Simulation summary

AuP3 (space group Pmmn); r2SCAN meta-GGA; spectral reflectance R(λ) at 450 nm 45 %; spectral reflectance R(λ) at 550 nm 41 %; spectral reflectance R(λ) at 633 nm 39 %; spectral reflectance R(λ) at 650 nm 38 %
GaZn4Rh5 (space group P4/mmm); r2SCAN meta-GGA; spectral reflectance R(λ) at 450 nm 50 %; spectral reflectance R(λ) at 550 nm 49 %; spectral reflectance R(λ) at 633 nm 47 %; spectral reflectance R(λ) at 650 nm 47 %
CuPd3Sr2As4 (space group P-4m2); r2SCAN meta-GGA; spectral reflectance R(λ) at 450 nm 22 %; spectral reflectance R(λ) at 550 nm 49 %; spectral reflectance R(λ) at 633 nm 60 %; spectral reflectance R(λ) at 650 nm 62 %
Al5La4Ba (space group P4/mmm); r2SCAN meta-GGA; spectral reflectance R(λ) at 450 nm 65 %; spectral reflectance R(λ) at 550 nm 60 %; spectral reflectance R(λ) at 633 nm 59 %; spectral reflectance R(λ) at 650 nm 60 %
AgGa4Al5 (space group C2/m); r2SCAN meta-GGA; spectral reflectance R(λ) at 450 nm 89 %; spectral reflectance R(λ) at 550 nm 91 %; spectral reflectance R(λ) at 633 nm 91 %; spectral reflectance R(λ) at 650 nm 91 %
RuRh4Pt4 (space group I4/mmm); r2SCAN meta-GGA; spectral reflectance R(λ) at 450 nm 75 %; spectral reflectance R(λ) at 550 nm 79 %; spectral reflectance R(λ) at 633 nm 79 %; spectral reflectance R(λ) at 650 nm 79 %
Zn3Co2Sr (space group P6/mmm); r2SCAN meta-GGA; spectral reflectance R(λ) at 450 nm 50 %; spectral reflectance R(λ) at 550 nm 62 %; spectral reflectance R(λ) at 633 nm 63 %; spectral reflectance R(λ) at 650 nm 63 %
Zn2Pt2Sc (space group P2_1/m); r2SCAN meta-GGA; spectral reflectance R(λ) at 450 nm 46 %; spectral reflectance R(λ) at 550 nm 52 %; spectral reflectance R(λ) at 633 nm 55 %; spectral reflectance R(λ) at 650 nm 56 %
PaOBrCl (space group R3m); r²SCAN+rVV10; spectral reflectance R(λ) at 450 nm 15 %; spectral reflectance R(λ) at 550 nm 12 %; spectral reflectance R(λ) at 633 nm 9 %; spectral reflectance R(λ) at 650 nm 8 %
Ga2InCdSr (space group I-4m2); r2SCAN meta-GGA; spectral reflectance R(λ) at 450 nm 57 %; spectral reflectance R(λ) at 550 nm 61 %; spectral reflectance R(λ) at 633 nm 57 %; spectral reflectance R(λ) at 650 nm 56 %
ScGa3 (space group P63/mmc); r2SCAN meta-GGA; spectral reflectance R(λ) at 450 nm 64 %; spectral reflectance R(λ) at 550 nm 67 %; spectral reflectance R(λ) at 633 nm 62 %; spectral reflectance R(λ) at 650 nm 62 %
CaAg4Au4 (space group I4/mmm); r2SCAN meta-GGA; spectral reflectance R(λ) at 450 nm 62 %; spectral reflectance R(λ) at 550 nm 73 %; spectral reflectance R(λ) at 633 nm 77 %; spectral reflectance R(λ) at 650 nm 77 %
SrPt2InSn (space group P21/m); r2SCAN meta-GGA; spectral reflectance R(λ) at 450 nm 54 %; spectral reflectance R(λ) at 550 nm 65 %; spectral reflectance R(λ) at 633 nm 67 %; spectral reflectance R(λ) at 650 nm 67 %
Bi2InMg (space group P4/mmm); r²SCAN+rVV10; spectral reflectance R(λ) at 450 nm 70 %; spectral reflectance R(λ) at 550 nm 69 %; spectral reflectance R(λ) at 633 nm 72 %; spectral reflectance R(λ) at 650 nm 72 %
Sc2Ca2Sb2P (space group I4/mmm); r²SCAN+rVV10; spectral reflectance R(λ) at 450 nm 44 %; spectral reflectance R(λ) at 550 nm 36 %; spectral reflectance R(λ) at 633 nm 37 %; spectral reflectance R(λ) at 650 nm 36 %
Sn2AuAg (space group P2_1/m); r2SCAN meta-GGA; spectral reflectance R(λ) at 450 nm 69 %; spectral reflectance R(λ) at 550 nm 75 %; spectral reflectance R(λ) at 633 nm 74 %; spectral reflectance R(λ) at 650 nm 74 %